Calculated properties

formula  symmetry  theory  film's extinction coefficient k at 193 nm  film's refractive index n at 193 nm
Pd2SnBi  Pmmn  r²SCAN+rVV10, with independent particles  1.82  1.23
CdBeSi$_{2}$N$_{4}$  I-4  r²SCAN with the gap of HSE06, with independent particles  0.55  2.74